Compound, Symmetry, Method, Result
YCuGa2, "Cmmm, no. 65", DFT (r2SCAN), unscreened plasma energy of free electrons 5.52 eV; least unscreened plasma energy over polarisations 5.01 eV; lowest plasmon 14.08 eV; plasmonic quality −ε1/ε2 at 633 nm 0.25; sunlight absorbed by an opaque piece 41 %; daylight through a 10 nm film 39 %
Sc4CuAu2Zn, "R-3m, no. 166", DFT (r2SCAN), width of hyperbolic range 0.00 eV; mean interband ε2 from 800 to 2500 nm 20
Tutton salt K2Co(SeO4)2·6H2O, -, r2SCAN+U, distance to the next valence band of its spin 0.00 eV; distance to the valence top of the other spin 0.28 eV
LaMgGe, "P4/nmm, no. 129", DFT (r2SCAN), bulk modulus 60 GPa